Computed values

Formula	Space group	Functional	Mean atomic volume [Å³/atom]
SrCa<sub>3</sub>Cu<sub>4</sub>	#156	PET-OMAD-S (machine-learned potential)	27
InBiSe<sub>2</sub>	#123	r2SCAN	27